First-principles data

compound	system	method	remark	lowest unoccupied level of the slab (after the step, with any gaseous product gone, relative to vacuum) [eV]
Ge(100)-(2×1) saturated with coadsorbed OH and H (one of each per dimer, OH in a same-side arrangement along the row)	etch step (*Ge)2(*GeH)Ge(OH) + H2O(g) + H2O(g) → (*Ge)(*GeH)Ge(OH)2 + *GeH + H2O(g) (H2O breaking the Ge-Ge back bond, with a second H2O as the proton's relay), the Ge whose 2.45 Å bond is severed, initially bonded to O (1.80 Å) and Ge (2.44, 2.45, 2.52 Å), simulation cell of 1.28 nm²	HSE06-D3(BJ)//r²SCAN+rVV10	its k-points omit Γ, so the gap may be too wide	-3.58